{"compound": "O2 adsorbed on Rh(111) already carrying 3.0 CH2CHCH2 adsorbates per square nanometre", "system": "1.01 nm² cell", "method": "optB88-vdW//rev-vdW-DF2", "remark": "the same calculation in rev-vdW-DF2 missed its lab check on clean surfaces", "surface binding energy of the adsorbate, Eb (negative if bound) [eV]": -1.91}